Simulation summary

Au1 Sc2 Si3 (Fmmm) by r2SCAN → colour CIELAB (L*) 77, colour CIELAB (a*) -1, colour CIELAB (b*) 4, colour CIELAB (C*) 4
Pd1 Pt4 Rh4 (I4/mmm) by r2SCAN → colour CIELAB (L*) 90, colour CIELAB (a*) 0.00, colour CIELAB (b*) 3, colour CIELAB (C*) 3
Au1 La1 Sr1 Zn1 (P4mm) by r2SCAN → colour CIELAB (L*) 83, colour CIELAB (a*) -6, colour CIELAB (b*) 11, colour CIELAB (C*) 12
Ca2AgAu4Zn3 (P-4m2) by r2SCAN → colour CIELAB (L*) 88, colour CIELAB (a*) 3, colour CIELAB (b*) 3, colour CIELAB (C*) 4
TiAl28 (I-43m) by r2SCAN → colour CIELAB (L*) 95, colour CIELAB (a*) 0.00, colour CIELAB (b*) -1, colour CIELAB (C*) 1
Ge1 Rh2 Y6 (Immm) by r2SCAN → colour CIELAB (L*) 77, colour CIELAB (a*) -1, colour CIELAB (b*) 2, colour CIELAB (C*) 3
Ga2 Mg1 Sr1 Zn2 (P-3m1) by r2SCAN → colour CIELAB (L*) 81, colour CIELAB (a*) -1, colour CIELAB (b*) -4, colour CIELAB (C*) 4
Ag1 Pt3 Y4 (R-3m) by r2SCAN → colour CIELAB (L*) 70, colour CIELAB (a*) 5, colour CIELAB (b*) 12, colour CIELAB (C*) 13
Ta5Al2Sn (Fmmm) by r2SCAN → colour CIELAB (L*) 77, colour CIELAB (a*) 1, colour CIELAB (b*) 1, colour CIELAB (C*) 2
Ba2NiRh3Sn4 (P-4m2) by r2SCAN → colour CIELAB (L*) 79, colour CIELAB (a*) 0.00, colour CIELAB (b*) 10, colour CIELAB (C*) 10
Au1 Cd4 La2 Rh1 (Amm2) by r2SCAN → colour CIELAB (L*) 79, colour CIELAB (a*) -2, colour CIELAB (b*) -1, colour CIELAB (C*) 2
Ag1 Au3 Ga1 Zn1 (P2_1/m) by r2SCAN → colour CIELAB (L*) 90, colour CIELAB (a*) -1, colour CIELAB (b*) 4, colour CIELAB (C*) 4
Ba1 Sc1 Zn4 (P6/mmm) by r2SCAN → colour CIELAB (L*) 74, colour CIELAB (a*) -2, colour CIELAB (b*) 1, colour CIELAB (C*) 2
As1 Nb1 Sc1 (Pnma) by r2SCAN → colour CIELAB (L*) 76, colour CIELAB (a*) 1, colour CIELAB (b*) 5, colour CIELAB (C*) 5
Ba2 Nb1 O6 Ti1 (Fm-3m) by r2SCAN+U → colour CIELAB (L*) 33, colour CIELAB (a*) -4, colour CIELAB (b*) -14, colour CIELAB (C*) 14
Cu11 Ga3 (Amm2) by r2SCAN → colour CIELAB (L*) 88, colour CIELAB (a*) 2, colour CIELAB (b*) 21, colour CIELAB (C*) 21
Pd4 V3 (P6/mmm) by r2SCAN → colour CIELAB (L*) 82, colour CIELAB (a*) 0.00, colour CIELAB (b*) 0.00, colour CIELAB (C*) 0.00
Ga2 La1 Ni2 Sc1 (P-3m1) by r2SCAN → colour CIELAB (L*) 74, colour CIELAB (a*) 5, colour CIELAB (b*) 0.00, colour CIELAB (C*) 5
Ta3CP (Cmcm) by r2SCAN → colour CIELAB (L*) 75, colour CIELAB (a*) 1, colour CIELAB (b*) -1, colour CIELAB (C*) 1
Ge2 Sc1 (I4_1/amd) by r2SCAN → colour CIELAB (L*) 79, colour CIELAB (a*) 3, colour CIELAB (b*) 2, colour CIELAB (C*) 4
CaCo3Ge2 (P6/mmm) by r2SCAN → colour CIELAB (L*) 74, colour CIELAB (a*) 2, colour CIELAB (b*) 2, colour CIELAB (C*) 3
Bi2 Sr1 Zr1 (R-3m) by r2SCAN+rVV10 → colour CIELAB (L*) 65, colour CIELAB (a*) 0.00, colour CIELAB (b*) -7, colour CIELAB (C*) 7
Ca2 Ge3 Pd1 (P6/mmm) by r2SCAN → colour CIELAB (L*) 72, colour CIELAB (a*) -5, colour CIELAB (b*) -4, colour CIELAB (C*) 7
Sr2MgAg3Ga4 (P-4m2) by r2SCAN → colour CIELAB (L*) 88, colour CIELAB (a*) -6, colour CIELAB (b*) 22, colour CIELAB (C*) 23